Calculated properties

[r2SCAN+rVV10] BaZrO3(100) (Pm-3m)/BaSnO3(100) (Pm-3m) interface: work of separation = 3.04 J/m², minimum interfacial distance = 2.05 angstrom, interfacial dipole energy = -2.02 eV